- Rb2AgCl3 (space group Pnma), (001) face, top layer Ag, then Cl, from the bulk band edges: HSE electron affinity 2.59 eV
- Cu2ZnSi0.667Ge0.333Te4 (space group I-42m), randomly substituted solid solution: r2SCAN+rVV10 mixing energy 0.3 meV per atom, Ω (regular solution model) 0.011 eV per shared site, crystal density 5.87 g/cc, (V − V_Vegard)/V_Vegard 0.0 %
- Cu2MnTe3 (space group P21/m): r2SCAN+rVV10 layer thickness d (between outermost atomic centres) 3.64 Å, interlayer distance in the bulk crystal 6.66 Å, closest atomic contact between neighboring layers 3.83 Å
- ordered Hf0.5Zr0.5O2 (space group Pc), strontium–fluorine complex (Sr_Hf–F_O), chemically ordered alloy: PBE0 (remark: the host may rearrange around F_O–Sr_Hf(+2); the host may rearrange around F_O–Sr_Hf(+1)) trap level Et − Ev (2+/+) 0.94 eV
- Zn3Mn3O8 (space group C2/m): r²SCAN formation energy from the elements -1.90 eV/atom
- Sr5CaAl2O8F2 (space group Fmm2), missing fluorine atom: r2SCAN with HSE06 band edges no. of unpaired e⁻ (charge +1) 0.00, no. of unpaired e⁻ (charge 0) 1, no. of unpaired e⁻ (charge -1) 0.00
- In2MoO6 (space group P42/mnm), interstitial In: DD-RSH-CAM trap level Et − Ev (3+/2+) 2.42 eV, trap depth Ec − Et (3+/2+) 0.69 eV
- LaCuOS (space group P4/nmm), (100) surface, ending in LaCuOS over LaCuOS: r²SCAN outward shift δz of outer La atoms with respect to mid-slab -0.12 Å, outward shift δz of outer Cu atoms with respect to mid-slab -0.61 Å, outward shift δz of outer O atoms with respect to mid-slab 0.16 Å, outward shift δz of outer S atoms with respect to mid-slab -0.01 Å
- 4H-SiC (space group P63mc), oxygen–silicon complex (O_i–Si_C): HSE trap level Et − Ev (2+/0) 1.37 eV, trap depth Ec − Et (2+/0) 1.77 eV, trap level Et − Ev (0/2-) 2.77 eV, trap depth Ec − Et (0/2-) 0.37 eV
- La4Zr3O12 (space group P1), zirconium self-interstitial, at the defect's most favorable μ limit: r2SCAN with HSE06 band edges E_f(q = -2, EF = E_VBM) 12.60 eV
- beta-V2O5, (001) face, top layer a half-occupied layer of O, then O: r2SCAN+rVV10 specific surface energy 0.20 J/m^2
- NaDySe2 (space group R-3m), interstitial H: HSE (remark: 4f levels left out) trap level Et − Ev (+/-) 1.49 eV, trap depth Ec − Et (+/-) 1.12 eV
- ordered Hg0.2Cd0.8Se (space group P3m1), missing cadmium atom, 1b site (1/3, 2/3, 0.1), under the growth conditions most favorable for the defect: r2SCAN+rVV10 with HSE06 band edges formation energy for EF in the middle of the band gap 0.81 eV
- Gd3Y13O24 (space group C2), (110) face, top layer O, then YO, from the bulk band edges: HSE VBM depth below vacuum 5.87 eV
- ErAuAl (space group Pnma), (100) surface, ending in Er over Al: r²SCAN isotropic surface stress f (tensile positive) 0.3 N/m
- InPS4 (space group I-4), tin substitutional on indium, at the defect's most favorable μ limit: r2SCAN with HSE06 band edges (remark: further charges may be stable) formation energy for EF in the middle of the band gap 0.87 eV